DFT results

Ru(0001)-(1×1)-H with H in all fcc hollows, surface Ru atom (bonded to 2 H and 9 Ru; level with the adsorbate-free surface's top heavy atom; one of 2 alike) beside reacted Mo(NMe2)4 (turned into C8H25MoN4 (with H from the slab, on Ru)), at a coverage of 0.99/nm² / r²SCAN ΔSCF on r²SCAN+rVV10 geometries (remark: its lab check passed, but had no case like this; other products may be lower) / Ru 3d5/2 BE (vs. E$_F$, one-point calibration to experiment): 279.67 eV / ΔBE(Ru 3d5/2) vs. the substrate peak: -0.32 eV / initial-state component of the Ru 3d5/2 binding energy shift with respect to the substrate line: -0.26 eV / core-hole screening contribution to the Ru 3d5/2 BE shift relative to the substrate signal: -0.06 eV
β-Si3N4 [P63/m], Pb on Si's site, in its lowest form at each charge / HSE (remark: not checked against measurements) / change in defect formation energy at -1.5% volumetric strain under hydrostatic deformation, charge state -2, Fermi level at the VBM: 277 meV / change in defect formation energy at +1.5% volumetric strain under hydrostatic deformation, charge state -2, Fermi level at the VBM: -290 meV / ΔE$_{form}$ (-2% biaxial strain, (001) plane, q = -2, E$_F$ at VBM): 734 meV / ΔE$_{form}$ (+2% biaxial strain, (001) plane, q = -2, E$_F$ at VBM): -850 meV / formation energy at -1% strain under [100] uniaxial stress relative to the unstrained crystal, charge state -2, energetically most favourable orientation, Fermi level at the valence band maximum: -39 meV / formation energy at +1% strain under [100] uniaxial stress relative to the unstrained crystal, charge state -2, energetically most favourable orientation, Fermi level at the valence band maximum: -274 meV